Computed values

PET-OMAD-S (machine-learned potential) gives a V_Ta^{0} center in alpha-ditantalum carbide in P-3m1 (biaxially strained by -1.5% in the (0001) plane, supercell of 27 atoms, carbon-rich) a formation energy of 3.55 eV.
PBE+D3(BJ) gives a V_Si^{0} center (site 2 of 2) in alpha-trisilicon tetranitride (nitrogen-rich, 28 atoms/cell) (remark: doubtful: it includes the strain energy of another functional's geometry) a formation energy of 8.45 eV.
AM05 gives a neutral Ga vacancy in Heusler LiPd2Ga in Fm-3m (32-atom cell, from the pure elements) (remark: doubtful: it includes the strain energy of another functional's geometry) a formation energy of 2.46 eV.
r2SCAN predicts that a neutral Ge-on-Te antisite (site 3 of 3) in Ge4STe3 in Pm (32-atom cell, from the pure elements) (remark: doubtful) has a formation energy of 1.40 eV.